First-principles data

## Au3Cu5Sn8 in P3m1, neutral Sn vacancy (site 6 of 8), 48-atom cell
PBEsol results
density of states within about 0.4 eV of the Fermi level: 0.352 states/eV per atom

## Hf2RuRh (110) in P4/mmm, d_slab = 9.1 Å
r2SCAN results
surface energy: 1.91 J/m²

## UMnO4 in Imma
PBEsol results
largest spin moment on one atom: 4.114 μB

## Rb2FeSe2O6 in R-3m, Fe-site Cu, sublattice concentration 1/4
HSE06 results
substitution energy: 2.12 eV

## Co2AuCuN in P4/mmm
r2SCAN results
density of states within about 0.4 eV of the Fermi level: 0.457 states/eV per atom
spin polarisation near the Fermi level: -54.64 %
largest spin moment on one atom: 1.565 μB

## ordered GaSe0.25S0.75 in C2/m, isolated sheet, 1 layer thick
r²SCAN+D3(BJ)-ATM results
mean electron effective mass: 0.24 electron masses

## aluminum monoxycarbide (110) in I-42d, d_slab = 9.4 Å
r2SCAN results
theoretical band gap: 1.59 eV

## SrTaF7 (010) in P2_1/m, d_slab = 10.8 Å
HSE12s results
electron affinity: 3.42 eV